Simulation summary

monoclinic ordered Mg0.2Zn0.4Cd0.4O in Cm by PBE+D3(BJ) (remark: doubtful: it includes the strain energy of another functional's geometry) => energy of mixing from MgZn4O5 and MgCd4O5 in the Cm structure 8.113 meV/atom